First-principles data

Crystal  Space group  Case  Functional  Remark  Result
intermetallic Zr4Au  I4/mmm  -  SG4  -  density of states N(E) averaged over approximately EF ± 0.2 eV 0.858 states/eV per atom
Ca2FeWO6 (calcium iron tungsten oxide)  Fm-3m  -  r²SCAN  -  density of states N(E) averaged over approximately EF ± 0.2 eV 0.160 states/eV per atom; spin polarization P close to the Fermi level -100 %; largest local magnetic moment (spin contribution) 3.775 μB
CaLa2CuAl3Ge2  Amm2  -  HSE  -  density of states N(E) averaged over approximately EF ± 0.2 eV 0.383 states/eV per atom
NbMoSeTe3  P3m1  -  HSE  -  density of states N(E) averaged over approximately EF ± 0.2 eV 0.136 states/eV per atom; spin polarization P close to the Fermi level -60.58 %; largest local magnetic moment (spin contribution) 0.602 μB
intermetallic FePt2Hg  P4/mmm  -  PBEsol+SOC  -  density of states N(E) averaged over approximately EF ± 0.2 eV 0.690 states/eV per atom; largest local magnetic moment (spin contribution) 3.014 μB; maximum absolute m_orb over all atomic sites 0.057 μB
ScNb2Zn6  P6/mmm  -  AM05  -  density of states N(E) averaged over approximately EF ± 0.2 eV 0.655 states/eV per atom
Bi2Te3-type In2Te3  -  -  r²SCAN  -  density of states N(E) averaged over approximately EF ± 0.2 eV 0.231 states/eV per atom
CuCrSe2 (copper chromium selenide)  R3m  at 15 gigapascals  r2SCAN+rVV10  -  density of states N(E) averaged over approximately EF ± 0.2 eV 0.067 states/eV per atom; spin polarization P close to the Fermi level 67.92 %; largest local magnetic moment (spin contribution) 2.875 μB
intermetallic TaPt6Al  P4/mmm  -  GGA-PBEsol  -  density of states N(E) averaged over approximately EF ± 0.2 eV 0.205 states/eV per atom; Hill-averaged shear modulus GH 111.7 GPa; isotropic Young's modulus in the Voigt–Reuss–Hill (VRH) scheme 294.1 GPa; c11 383.1 GPa; c12 212.6 GPa; c13 210.2 GPa
ZrNb3N4 (zirconium niobium nitride)  I4/mmm  -  DFT-LDA  -  density of states N(E) averaged over approximately EF ± 0.2 eV 0.468 states/eV per atom
intermetallic NbMn4Mg  F-43m  -  HSE  -  density of states N(E) averaged over approximately EF ± 0.2 eV 0.321 states/eV per atom; spin polarization P close to the Fermi level 66.64 %; largest local magnetic moment (spin contribution) 4.089 μB
intermetallic SrAg5  F-43m  -  vdW-DF  -  density of states N(E) averaged over approximately EF ± 0.2 eV 0.430 states/eV per atom
intermetallic Mg2RhAl3  R-3m  -  vdW-DF-cx  -  density of states N(E) averaged over approximately EF ± 0.2 eV 0.331 states/eV per atom
TiAl2  Cmmm  +2.25% shear strain between [100] and [001]  r²SCAN  -  density of states N(E) averaged over approximately EF ± 0.2 eV 0.403 states/eV per atom; elastic strain energy 2.586 meV/atom; shear component of the stress tensor 2.359 GPa
SrCo2As2  I4/mmm  -  HSE  doubtful: it relaxed to a cell whose proportions differ from the given one's by over 8%  density of states N(E) averaged over approximately EF ± 0.2 eV 0.313 states/eV per atom; spin polarization P close to the Fermi level 9.79 %; largest local magnetic moment (spin contribution) 1.109 μB
Lu3TlC (lutetium thallium carbide)  Pm-3m  -  rev-vdW-DF2  -  density of states N(E) averaged over approximately EF ± 0.2 eV 0.114 states/eV per atom